Simulation summary

crystal	system	functional	remark	areal density of O(film)–V(electrode) contacts [per nm²]	minimum d(O–V) across the interface (film O, electrode V) [Å]	average O(film)–V(electrode) bond length [Å]	areal density of Ti(film)–N(electrode) contacts [per nm²]	minimum d(Ti–N) across the interface (film Ti, electrode N) [Å]	mean contact distance d(Ti_film–N_electrode) [Å]
a shorted capacitor of tetragonal (P4mm) BaTiO3 (001) between VN(001) electrodes	17 cation planes thick, ending in TiO2, rock-salt VN strained to fit the film, abrupt single-domain model, at the interface that the polarization points away from	r²SCAN+rVV10	not checked against measurements	12.7	2.03	2.03	6.4	2.08	2.08